Computed values

r²SCAN predicts that the V(Cd)–H(i) complex in cadmium(II) telluride (charge -1, C3v symmetry, local vibrational mode: the highest of 2, mainly a stretch of Te-H) has an anharmonic fundamental wavenumber (along this mode alone) of 1965 cm-1, an anharmonic first-overtone wavenumber of 3834 cm-1, an anharmonic fundamental wavenumber (with D in place of H) of 1415 cm-1, an anharmonic H/D wavenumber ratio of 1.389 and an anharmonic change of the wavenumber (from the harmonic one) of -4.5 %.